Computed values

Compound  Method  Remark  Result
gas-phase reaction [MoOF4]2 → 2 MoOF4  r²SCAN-D4//PBE0-D3(BJ)  not checked against measurements  ΔH_298K of dissociation 53.6 kJ mol⁻¹
gas-phase reaction [LiF]2 → 2 LiF  PBE0-D3(BJ)  -  ΔH_298K of dissociation 252.4 kJ mol⁻¹; reaction entropy ΔSr (298 K, 1 bar) 140 J/(mol K)
gas-phase reaction [Ga(vinyl)3]2 → 2 Ga(vinyl)3  CCSD(T)//PBE0-D3(BJ)  not checked against measurements; the dimer is a loose pair  ΔH_298K of dissociation 61.5 kJ mol⁻¹
the gas-phase reaction [InH2I]2 → 2 InH2I  PBE0-D3(BJ)  not checked against measurements  ΔH_298K of dissociation 111.8 kJ mol⁻¹; reaction entropy ΔSr (298 K, 1 bar) 163 J/(mol K)
gas-phase reaction [Zr(OiPr)4]2 → 2 Zr(OiPr)4  r²SCAN-D4//PBE0-D3(BJ)  not checked against measurements  ΔH_298K of dissociation 149.3 kJ mol⁻¹
the gas-phase reaction [Bi(OSiMe3)3]2 → 2 Bi(OSiMe3)3  PBE0-D3(BJ)  not checked against measurements  ΔH_298K of dissociation 99.1 kJ mol⁻¹; reaction entropy ΔSr (298 K, 1 bar) 237 J/(mol K)
gas-phase reaction [Ag(NH2)]2 → 2 Ag(NH2)  ωB97M(2)//PBE0-D3(BJ)  not checked against measurements  ΔH_298K of dissociation 200.2 kJ mol⁻¹
the gas-phase reaction [AlCl2(OH)]2 → 2 AlCl2(OH)  PBE0-D3(BJ)  not checked against measurements  ΔH_298K of dissociation 264.0 kJ mol⁻¹; reaction entropy ΔSr (298 K, 1 bar) 202 J/(mol K)
the gas-phase reaction [Hf(iPr)4]2 → 2 Hf(iPr)4  PBE0-D3(BJ)  not checked against measurements; the dimer is a loose pair  ΔH_298K of dissociation 31.6 kJ mol⁻¹; reaction entropy ΔSr (298 K, 1 bar) 210 J/(mol K)
the gas-phase reaction [ZnMe(NEt2)]2 → 2 ZnMe(NEt2)  r²SCAN-D4//PBE0-D3(BJ)  not checked against measurements  ΔH_298K of dissociation 110.2 kJ mol⁻¹
gas-phase reaction [InCl2(SH)]2 → 2 InCl2(SH)  ωB97M(2)//PBE0-D3(BJ)  not checked against measurements  ΔH_298K of dissociation 143.9 kJ mol⁻¹
gas-phase reaction [SrCl2]2 → 2 SrCl2  PBE0-D3(BJ)  not checked against measurements  ΔH_298K of dissociation 231.5 kJ mol⁻¹; reaction entropy ΔSr (298 K, 1 bar) 175 J/(mol K)
gas-phase reaction [InH2(SMe)]2 → 2 InH2(SMe)  ωB97M-V//PBE0-D3(BJ)  not checked against measurements  ΔH_298K of dissociation 159.3 kJ mol⁻¹; reaction free energy at 298 K and 1 bar 102 kJ mol⁻¹; reaction free energy at 500 K and 1 bar 63 kJ mol⁻¹; reaction free energy at 700 K and 1 bar 25 kJ mol⁻¹
the gas-phase reaction [Sr(NH2)2]2 → 2 Sr(NH2)2  PBE0-D3(BJ)  not checked against measurements  ΔH_298K of dissociation 277.7 kJ mol⁻¹; reaction entropy ΔSr (298 K, 1 bar) 175 J/(mol K)
gas-phase reaction [AlMeCl2]2 → 2 AlMeCl2  ωB97M-V//PBE0-D3(BJ)  -  ΔH_298K of dissociation 128.0 kJ mol⁻¹; reaction free energy at 298 K and 1 bar 76 kJ mol⁻¹; reaction free energy at 500 K and 1 bar 39 kJ mol⁻¹; reaction free energy at 700 K and 1 bar 4 kJ mol⁻¹
the gas-phase reaction [BiF3]2 → 2 BiF3  r²SCAN-D4//PBE0-D3(BJ)  not checked against measurements  ΔH_298K of dissociation 77.4 kJ mol⁻¹
gas-phase reaction [Ca(OH)2]2 → 2 Ca(OH)2  PBE0-D3(BJ)  not checked against measurements  ΔH_298K of dissociation 252.4 kJ mol⁻¹; reaction entropy ΔSr (298 K, 1 bar) 154 J/(mol K)
the gas-phase reaction [Hf(OEt)4]2 → 2 Hf(OEt)4  ωB97M-V//PBE0-D3(BJ)  not checked against measurements  ΔH_298K of dissociation 170.9 kJ mol⁻¹; reaction free energy at 298 K and 1 bar 84 kJ mol⁻¹; reaction free energy at 500 K and 1 bar 25 kJ mol⁻¹; reaction free energy at 700 K and 1 bar -31 kJ mol⁻¹
gas-phase reaction Mo2Br8 → 2 MoBr4  ωB97M-V//PBE0-D3(BJ)  not checked against measurements; a ground state's spin is unsure  dissociation enthalpy (T = 298 K) 44.5 kJ mol⁻¹
gas-phase reaction [NbH5]2 → 2 NbH5  ωB97M-V//PBE0-D3(BJ)  not checked against measurements; unsure, as CCSD(T) disagrees  ΔH_298K of dissociation 267.2 kJ mol⁻¹; reaction free energy at 298 K and 1 bar 213 kJ mol⁻¹; reaction free energy at 500 K and 1 bar 175 kJ mol⁻¹; reaction free energy at 700 K and 1 bar 138 kJ mol⁻¹
the gas-phase reaction [ZnH(vinyl)]2 → 2 ZnH(vinyl)  PBE0-D3(BJ)  not checked against measurements  ΔH_298K of dissociation 40.7 kJ mol⁻¹; reaction entropy ΔSr (298 K, 1 bar) 149 J/(mol K)
the gas-phase reaction [GeCl2]2 → 2 GeCl2  r²SCAN-D4//PBE0-D3(BJ)  not checked against measurements  ΔH_298K of dissociation 76.2 kJ mol⁻¹
gas-phase reaction [Ga(NEtMe)3]2 → 2 Ga(NEtMe)3  PBE0-D3(BJ)  not checked against measurements  ΔH_298K of dissociation 164.4 kJ mol⁻¹; reaction entropy ΔSr (298 K, 1 bar) 253 J/(mol K)
the gas-phase reaction [BHCl2]2 → 2 BHCl2  r²SCAN-D4//PBE0-D3(BJ)  not checked against measurements  ΔH_298K of dissociation 22.6 kJ mol⁻¹
gas-phase reaction [Mo(NH2)5]2 → 2 Mo(NH2)5  ωB97M-V//PBE0-D3(BJ)  not checked against measurements; spin-contaminated; a ground state's spin is unsure  ΔH_298K of dissociation 47.2 kJ mol⁻¹; reaction free energy at 298 K and 1 bar -16 kJ mol⁻¹; reaction free energy at 500 K and 1 bar -63 kJ mol⁻¹; reaction free energy at 700 K and 1 bar -110 kJ mol⁻¹